Q: What does r2SCAN+rVV10 give for (cyclopentadienyl)tris(dimethylamido)hafnium adsorbed on (101) surface of α-cristobalite SiO2 with an areal chlorine density of 4.9 nm⁻² (1.63 nm² surface unit cell)?
A: The closest approach of the molecule's H to any surface Cl atom is 2.81 Å and the net QTAIM (Bader) charge of the adsorbed species is 0.02 e.